Computed values

AgNCO (space group P21/m), Li substituting for Ag, 12.5% Li / r2SCAN+D3(BJ) / length of lattice vector a 3.334 angstrom / change in average atomic volume -1.503 %
Cr$_{2}$PdTe$_{6}$ (space group P-31m), two-dimensional crystal, 2 layers / DFT-LDA / density of states N(E) averaged over approximately E$_{F}$ ± 0.2 eV 0.518 states/eV per atom / spin polarisation in the vicinity of the Fermi level 34.42 % / largest local magnetic moment (spin contribution) 2.658 μB
Zn$_{4}$NiP$_{7}$ (space group P1), close pair / DFT (PBEsol) (remark: doubtful: the reference from which the result counts may be unsound) / pair interaction energy (negative = attractive) -1.964 eV
Pt$_{4}$AuZn$_{10}$ (space group C2/m), point defect $\mathrm{Zn_{i}}^{0}$, 45-atom cell, from the pure elements / HSE06 hybrid DFT (remark: doubtful: it includes the strain energy of another functional's geometry) / defect formation energy -0.7 eV
Pb$_{3}$SSe$_{2}$ (space group C2/c), (010) surface, 12.8 Å film / HSE06 hybrid DFT / calculated band gap 1.6 eV
WMo$_{2}$AlN$_{4}$ (space group P3m1), (11-20) surface, 7.4 Å film / DFT (PBEsol) / surface energy σ 1.5 J/m^2
Ba$_{2}$NiF$_{6}$ (space group P-3m1) / PET-OMat-S (machine-learned potential) / lowest ω$_{opt}$(Γ) (< 0 if imaginary) -37.98 cm-1
Sr3Si2As4 (space group C2/c), (001) surface, 6.2 Å film / HSE06 hybrid DFT / ionization potential 4.6 eV
AlAsO$_{4}$ (space group Cmmm) / DFT (PBEsol) / lowest ω$_{opt}$(Γ) (< 0 if imaginary) 165.7 cm-1
V$_{2}$Ni$_{3}$ (space group Cmcm), (001) surface, 8.2 Å film / r2SCAN+rVV10 / magnetization M 0.5 μB per atom
rhombohedral Ag2RhCl6 (space group No. 148), neutral Ag-site vacancy, supercell of 36 atoms / r2SCAN+D3(BJ) / mean radial displacement of the defect's first coordination shell (positive outward) -0.003 angstrom / largest displacement of a host atom 0.526 angstrom
NaBaAgSnSe4 (space group I-4), (100) surface, 11.1 Å film / r2SCAN+SOC / calculated lowest direct band-gap energy E$_{dir}$ 1.771 eV
MnGaAl$_{2}$ (space group I4/mmm), (100) surface, 3.7 Å film / PBEsol+SOC / magnetization M 0.3 μB per atom
InAl$_{2}$As$_{3}$ (space group P1), point defect $\mathrm{P_{As}}$ (site 6 of 6), 1 in 12 / DD-RSH-CAM / calculated largest E$_{g}$ near the Fermi energy 1.812 eV / calculated occupied-unoccupied gap 1.812 eV
CoNi5 (space group P2/m), (001) surface, 18.0 Å film / vdW-DF-cx / density of states N(E) averaged over approximately E$_{F}$ ± 0.2 eV 1.403 states/eV per atom / spin polarisation in the vicinity of the Fermi level -76.99 % / largest local magnetic moment (spin contribution) 1.709 μB
CuAsSe$_{2}$, (100)-cut slab, about 8 Å thick (on the ordered crystal's own axes), with Bi for the outermost As / HSE06 hybrid DFT / ionization potential 4.7 eV
Mo$_{3}$PbO$_{8}$ (space group Immm) / HSE06 hybrid DFT / calculated band gap 0.0 eV
BaYB$_{12}$ (space group P4/mmm), point defect $\mathrm{Va_{B}}^{0}$ (site 1 of 3), 28-atom cell / WC / density of states N(E) averaged over approximately E$_{F}$ ± 0.4 eV 0.181 states/eV per atom
SnGe$_{4}$Se$_{2}$Te$_{3}$ (space group R3m) / r2SCAN meta-GGA / length of lattice vector a 4.138 angstrom / c 54.98 angstrom
SrInP (space group Pnma), (100) surface, 7.4 Å film / r2SCAN meta-GGA / average nearest-neighbor distance 2.633 angstrom / film thickness t from the outermost nuclear positions 5.781 angstrom / shortest interatomic distance 2.420 angstrom
SrH4O2Cl2 (space group C2/c), S substituting for Cl, 1 in 8 / RS-DDH / calculated occupied-unoccupied gap 3.877 eV / total spin magnetic moment of the cell 1 μB / largest local magnetic moment (spin contribution) 0.529 μB
Ge$_{2}$SiC (space group Pm), point defect $\mathrm{Ga_{Si}}$ (next to 3 C), 1 in 6 / HSE06 hybrid DFT / substitution energy -0.1 eV
pseudobrookite MgTi$_{2}$O$_{5}$, point defect $\mathrm{C_{O}}$ (next to 2 Mg and 2 Ti), 1 in 30 / r2SCAN meta-GGA / total spin magnetic moment of the cell 2 μB / largest local magnetic moment (spin contribution) 1.123 μB
IrBi2 (space group C2/m), (001) surface, 11.7 Å film / HSE06 hybrid DFT (remark: doubtful: it includes the strain energy of another functional's geometry) / surface energy σ 0.5 J/m^2
Ti3AlC (space group R-3m), Cd substituting for Ti, 1 in 21 / DFT-LDA (remark: doubtful: it includes the strain energy of another functional's geometry) / substitution energy 2.9 eV
Pd$_{8}$Cu$_{2}$In (space group C2/m) / r2SCAN meta-GGA / E$_{form}$ -0.2 eV/atom
Al2O3 (space group Pm), neutral O vacancy (site 3 of 9), 30-atom cell / HSE06 hybrid DFT / mean radial displacement of the defect's first coordination shell (positive outward) -0.090 angstrom / largest displacement of a host atom 0.423 angstrom
WTe$_{2}$, two-dimensional crystal / DFT-LDA / calculated band gap 1.0 eV
Ag$_{2}$HgGeS$_{2}$Se$_{2}$ (space group Fmm2), point defect $\mathrm{Cl_{Se}}$, 1 in 8 / HSE06 hybrid DFT / calculated largest E$_{g}$ near the Fermi energy 0.553 eV / calculated occupied-unoccupied gap 0.000 eV
CuAl$_{5}$ (space group P4/mmm), (101) surface, 5.4 Å film / HISS / density of states N(E) averaged over approximately E$_{F}$ ± 0.2 eV 0.355 states/eV per atom
Sb4S2SeTe3 (space group Cm), sheet, 1 layer / vdW-DF-C09 (remark: doubtful: it includes the strain energy of another functional's geometry) / E$_{form}$ -0.1 eV/atom
CaPdSeO$_{6}$ (space group P312) / DFT (PBEsol) / G$_{Hill}$ 57.00 GPa / VRH-averaged elastic modulus E 147.1 GPa / C$_{11}$ 261.3 GPa / C$_{12}$ 120.3 GPa / C$_{13}$ 63.20 GPa